Computed values

diamond cubic Si [Fd-3m], Au on Si's site / DD-RSH-CAM / zero phonon line (electron capture at charge +1) 0.72 eV
Si–C bond cleavage by aqueous OH⁻ in the low-k organosilicate cluster model SiF3-CH3, 1 further explicit water, etchant at 1 mol/L, associative path / PBE0-D3(BJ)/SMD//B3LYP-D4 (remark: this method missed its lab check; with so few waters the separated reactants lie too high, so the etchant seems too reactive) / Gibbs energy barrier at 25 °C (largest rise from the reactants or any minimum reached first) 140.7 kJ/mol / log10 of the Eyring rate per bond in s⁻¹ (25 °C, 1 mol/L of etchant) -11.9
amorphous InGaZnO4 quenched at 3 K/ps, Zn atom (bonded to 4 O; 3.65 Å from the defect) at an O vacancy holding one H (charge +1; as H on metal; the missing O was bonded to 2 Ga and 1 Zn; nearest metals Ga at 1.7 Å, Zn at 1.8 Å, Ga at 2.1 Å, Zn at 3.6 Å and In at 3.6 Å) / DFT (r2SCAN) (remark: not checked against measurements; a learned potential made the glass; includes a lasting rearrangement of the glass; without the cell's charged background, about 0.2 eV higher per unit of positive charge; with the core hole its sign may differ) / initial-state Zn 1s binding-energy shift (relative to its element's mean in the defect-free film) 0.14 eV / initial-state Zn 1s binding-energy shift (relative to the same atom without the defect) 0.15 eV
w-AlN, Na atom occupying an Al lattice site, q = -2 / DFT (r2SCAN) / displacement of Na from the lattice site 0.02 Å
4H-SiC, complex of a Mg atom occupying a Si lattice site and H in an interstitial position, 4H polytype, charge 0, C1 but nearly Cs symmetry, local vibrational mode: the 2nd highest of 3, a bend or wag of H across its bond to C / RPBE at r2SCAN's lattice / harmonic wavenumber (96-site cell, one k-point) 1311 cm-1
Al-terminated C2/m CuAl(001) roughened by a half-monolayer strip of its own atoms between two straight steps, cut with its top layer 0.22 Å above the next (Al) layer, termination variant 1, steps about 12.0 Å apart, 97 Å² surface cell, cell with β = 125° / DFT (r2SCAN) (remark: not checked against measurements; the bare face reconstructs in a wider cell) / fraction of reflected electrons that keep their in-plane wavevector 0.37 / fraction of electrons reflected into another band 0.43
CH3CCH adsorbed on N-terminated ε-TaN(10-11) / rev-vdW-DF2 (remark: this method missed its lab check) / adsorption energy (negative if bound) -3.53 eV / formation energy (against CH4(g) and H2(g)) 1.31 eV
orthorhombic Si2N2O [Cmc21, no. 36], C atom occupying a N lattice site, lowest-energy configuration for each charge state / HSEsol (remark: not checked against measurements) / transition level above valence band (+1/0) 0.14 eV / pressure coefficient of the transition level's height above the valence band (+1/0) 16 meV/GPa / pressure coefficient of the transition level's depth below the conduction band (+1/0) 43 meV/GPa
Ni adatom on a free-standing 1H-MoS2 monolayer with two neighbouring V_S2 column vacancies, top and bottom S missing in each / RPBE on r2SCAN+rVV10 geometries (remark: not checked against measurements) / barrier to pass through the sheet from where it lands 1.78 eV
Ru adatom on a pseudomorphic monolayer of Ir on Ru(0001) / transition-state theory on r2SCAN+rVV10 (remark: not checked against measurements; functionals disagree on its spin; the added element's arrangement is assumed) / rate per path of hopping in the easiest direction (25 °C) 1.3e+08 s⁻¹ / rate per path of hopping in the easiest direction (100 °C) 9e+08 s⁻¹ / rate per path of hopping in the easiest direction (250 °C) 8.5e+09 s⁻¹ / rate per path of hopping in the easiest direction (400 °C) 3e+10 s⁻¹
In2O3 with an amorphous structure, In atom (bonded to 5 O; 2.68 Å from the defect) at interstitial H (charge -1; as a hydroxyl; nearest metals In at 2.7 Å, In at 2.8 Å, In at 2.9 Å, In at 3.0 Å and In at 3.1 Å) / HSE06 on r2SCAN geometries (remark: such values missed their lab check, which had only other elements; a learned potential made the glass; it may ionize in a larger cell; metals trap two of the electrons, and in HSE06 such forms are almost never as stable as charge +1) / quadrupole coupling C_Q of ¹¹⁵In -287 MHz
ScF3(100) surface at its five-coordinated site, reaction Sc(PMe3)* + 3 F* → Sc vacancy + ScF3(PMe3)(g) at a top Sc atom (originally bonded to 5 F), 1.62 nm² slab cell / RPBE//r2SCAN+rVV10 (remark: not checked against measurements; the vacancy's form may be peculiar to r2SCAN+rVV10) / desorption energy of the etch product 4.31 eV
the gas-phase reaction SiMe2(OMe)2 + NH3 → SiMe(NH2)(OMe)2 + CH4 / CCSD(T)//PBE0-D3(BJ) (remark: not checked against measurements; the barrier from the reactants' complex may be much higher) / activation enthalpy at 298 K (one step, from separated reactants) 206.7 kJ/mol
H-terminated Si0.5Ge0.5(100)-(2×1) with one H per dimer atom, reaction Si-H* + TiCl4 → Si-TiCl3* + HCl (ligand exchange on a hydrogen-ended surface), in-plane supercell area 1.22 nm² / rev-vdW-DF2//r2SCAN+rVV10 (remark: not checked against measurements; one random arrangement of the alloy) / adsorption energy before reaction (negative if bound) -0.34 eV / reaction energy (from the separated reactants to the separated products) 1.03 eV / reaction energy (from the separated reactants to the adsorbed products, before desorption) 0.88 eV / desorption energy of the gaseous product 0.15 eV
non-defect Al-O bond near the interface of a-InGa3Zn2O8 covered by a-Al2O3, 0.1 Å into the amorphous InGa3Zn2O8 from interface 1, total charge 0, reaction: among the atoms of Al-O + H2, a step that breaks In-O and H-H and forms In-H, Zn-O and O-H / HSE06 + transition-state theory with a kT/h prefactor (remark: one path at one site in one model; a more direct path may be much lower; not checked against measurements) / log10 of the zero-point-corrected forward rate per second (at 125 °C) 1.9 / log10 of the zero-point-corrected forward rate per second (at 400 °C) 6.6
thermal ALD Rh on Rh(111), pulse sequence [RhCl(PF3)2]2 → Si2H6, doses: 10 Pa for 2 s then 100 Pa for 10 s, with 5 s purges / a mean-field microkinetic model on r2SCAN+rVV10//rev-vdW-DF2 (worse than guessing on published processes) (remark: this model missed its lab check; some by-products' volatility is assumed; the slab's lower magnetic state isn't used; self-limited growth, with solid Rh2Si favoured) / net Rh growth per cycle (200 °C) 28 atoms/nm² / net Rh growth per cycle (300 °C) 28 atoms/nm²